DFT results

Crystal & Space group & Functional & Average distance from the Cl site to its 3 nearest neighbors [Å] \\
\hline
CdGe$_2$Cl$_6$ & C2/m & r²SCAN+rVV10 & 2.708 \\